{"compound": "F occupying the oxygen site in underdense a-InGaZnO4 (ρ = 5.53 g cm⁻³)", "system": "site average", "method": "DD-PBE0", "remark": "a learned potential made the glass; not checked against measurements; some of its traps are shallow in r2SCAN, and may ionise in a larger cell", "E_CBM - E(−1/+1) [eV]": -0.08}
{"compound": "a-In-Ga-O (In:Ga = 3:1) containing an H_i defect", "system": "180-atom model no. 4", "method": "r2SCAN", "remark": "a learned potential made the glass; not checked against measurements; the RPA puts such levels lower in energy", "(+1/-1) transition level below the conduction band minimum (most stable site for each charge state, hydride only for charge -1) [eV]": -1.29}
{"compound": "F_O in amorphous In-Ga-Zn-O (In:Ga:Zn = 2:2:1)", "system": "on a threefold-coordinated O site with Ga (1.83, 1.87 Å) and In (2.19 Å) neighbors in the pristine host", "method": "HSE06", "remark": "a learned potential made the glass; not checked against measurements; one site in one model", "E_CBM - E(−1/+1) [eV]": -0.58}